DFT results

Within DFT-PBE, the (110) surface of V2CB (P4/mmm) (6.3 Å film) is found to have a work function of 4.57 eV.

The (001) surface of Au (Fm-3m) (16.3 Å film) was studied in revPBE, where its work function equals 4.91 eV. Experiment gives it a work function of 5.47 eV (fcc, single crystal, (001) face).